DFT results

According to PBEsol + SOC, Ca3PtAl3Ge2 in P-62m has a plasma energy of 3.1 eV, a root mean square Fermi speed of 0.50 ×10⁶ m/s, a coupling weighted logarithmic mean phonon energy of 21 meV, a coupling weighted root mean square phonon energy of 24 meV, a lambda times mean square phonon energy of 160 meV² and a phonon energy below which half of lambda lies of 23 meV.